DFT results

compound & symmetry & theory & remark & formation energy [eV per atom] \\
\hline
Y4ZnGa3 & Imm2 & LDA & doubtful: it includes the strain energy of another functional's geometry & -0.60 \\